Within r²SCAN, interstitial H paired with interstitial O in copper [#225] (108-site supercell, H–O distance 5.08 Å, no shared host neighbors, H coordinated by 6 Cu and O by 6 Cu) (remark: not checked against measurements) is found to have a binding energy (positive if they attract) of -0.006 eV.

Within PBEsol on rescaled r²SCAN geometries, interstitial hydrogen paired with off-centre substitutional sulfur on the aluminum site in aluminum [#225] (108-site supercell, pair separation 4.40 Å, 1 common host neighbor, H coordinated by 4 Al and S by 4 Al) (remark: not checked against measurements; takes r2SCAN's k-mesh correction, which is too large for this functional; may include binding to the vacancy beside S) is found to have a binding energy (positive if they attract) of 0.015 eV.